Computed values

When a N-on-O substitution in Ba2CdPoO6 [Fm-3m, #225] (on 1 of 24 sublattice sites) is calculated with r²SCAN, the lattice parameter along the a axis is 8.559 Å, the average nearest-neighbor distance at the 2-coordinate dopant site is 2.162 Å and the relative change in mean atomic volume is 0.687 %. When a La-on-Ba substitution in BaMgAu2Al2 [P-3m1, #164] (on 1 of 9 sublattice sites) is calculated with r²SCAN, the lattice parameter along the a axis is 4.498 Å, the c is 7.834 Å, the average nearest-neighbor distance at the 14-coordinate dopant site is 3.590 Å and the relative change in mean atomic volume is -1.302 %. When a Cl-on-S substitution (site 3 of 3) in ordered In0.875Ga0.125Se0.625S0.375 [P3m1, #156] (on 1 of 12 sublattice sites) is calculated with r2SCAN+D3(BJ), the lattice parameter along the a axis is 3.936 Å, the c is 33.27 Å, the average nearest-neighbor distance at the 3-coordinate dopant site is 2.729 Å and the relative change in mean atomic volume is 0.389 %. We ran r²SCAN on a P-on-Se substitution (next to 1 Bi and 3 In) in In2BiSe4 [Imma, #74] (on 1 of 16 sublattice sites) and found that its lattice parameter along the a axis is 8.270 Å, its lattice parameter b is 8.338 Å, its c is 11.85 Å, its average nearest-neighbor distance at the 4-coordinate dopant site is 2.646 Å and its relative change in mean atomic volume is -1.413 %. When a Te-on-P substitution in ZnGePAs [Cc, #9] (on 1 of 8 sublattice sites) is calculated with r²SCAN, the lattice parameter along the a axis is 7.949 Å, the lattice parameter b is 7.942 Å, the c is 6.820 Å, the average nearest-neighbor distance at the 4-coordinate dopant site is 2.661 Å and the relative change in mean atomic volume is 3.529 %. We ran PBEsol on Zn7Ga3 [P-1] and found that its lattice parameter along the a axis is 3.796 Å, its lattice parameter b is 5.054 Å and its c is 8.297 Å. When a Fe-on-Si substitution (next to 2 Si and 6 Zr) in ZrSi2 [Cmcm, #63] (on 1 of 36 sublattice sites) is calculated with r²SCAN, the lattice parameter along the a axis is 3.702 Å, the lattice parameter b is 14.78 Å, the c is 3.672 Å, the average nearest-neighbor distance at the 8-coordinate dopant site is 2.712 Å and the relative change in mean atomic volume is -0.076 %. When an Al-on-Ge substitution (site 2 of 2) in Pd2Ge [P31m, #157] (on 1 of 9 sublattice sites) is calculated with r²SCAN, the lattice parameter along the a axis is 6.691 Å, the c is 3.482 Å, the average nearest-neighbor distance at the 9-coordinate dopant site is 2.609 Å and the relative change in mean atomic volume is -0.226 %. We ran r²SCAN on chalcopyrite CdSnAs2 and found that its lattice parameter along the a axis is 6.153 Å and its c is 12.00 Å. Experimentally, it has a = 6.092 Å (chalcopyrite, X-ray diffraction). When LaAgSeTe [P21/c, #14] is calculated with HSE06, the lattice parameter along the a axis is 6.842 Å, the lattice parameter b is 8.008 Å, the c is 7.892 Å and the conventional unit-cell parameter β is 95.48 °. When a Pb-on-In substitution in ordered Mg2.5Zn0.5In [C2/m, #12] (on 1 of 8 sublattice sites) is calculated with r²SCAN, the lattice parameter along the a axis is 6.277 Å, the lattice parameter b is 6.285 Å, the c is 9.298 Å, the average nearest-neighbor distance at the 12-coordinate dopant site is 3.208 Å and the relative change in mean atomic volume is 0.961 %. When Ti2CoCu3Al2 [Pm] is calculated with r²SCAN, the lattice parameter along the a axis is 5.673 Å, the lattice parameter b is 3.222 Å and the c is 5.855 Å. We ran r²SCAN on CdSn5Se6 [C2/m, #12] and found that its lattice parameter along the a axis is 7.331 Å, its lattice parameter b is 12.63 Å, its c is 7.354 Å, its ρ is 6.105 g/cm³, its average nearest-neighbor distance is 2.900 Å and its conventional unit-cell parameter β is 109.5 °. We ran r²SCAN on YGe [C2/c, #15] and found that its lattice parameter along the a axis is 5.826 Å, its lattice parameter b is 5.826 Å and its c is 11.15 Å. When an I-on-Te substitution (site 1 of 3) in ordered TaMoSe2.5Te1.5 [P3m1, #156] (on 1 of 9 sublattice sites) is calculated with r2SCAN+rVV10, the lattice parameter along the a axis is 3.464 Å, the c is 26.92 Å, the average nearest-neighbor distance at the 3-coordinate dopant site is 2.802 Å and the relative change in mean atomic volume is -0.030 %. When a Ti-on-Sb substitution in stephanite (Ag5SbS4) (on 1 of 4 sublattice sites) is calculated with HSE06, the lattice parameter along the a axis is 7.707 Å, the lattice parameter b is 12.64 Å, the c is 9.070 Å, the average nearest-neighbor distance at the 3-coordinate dopant site is 2.273 Å and the relative change in mean atomic volume is 0.769 %.